Simulation summary

[PBE] Ge3SSe2 [Immm]: B0 = 59 GPa